According to PBEsol+D3, a phosphorus substitutional on sulfur (P_S) in stannite Ag2CdSnS4 (sublattice concentration 1/16) (remark: doubtful: it includes the strain energy of another functional's geometry) has an energy of substitution of 1.51 eV.